Simulation summary

According to r²SCAN, K4CuSb3 in I212121 (remark: with spin-orbit coupling) has a ΔE vs. competing phases of 61 meV/atom.